Computed values

| formula | symmetry | functional | volume [Å³/atom] |
|---|---|---|---|
| CsNa4CuO2Se | P4/mmm | r2SCAN+D3(BJ) | 23.0 |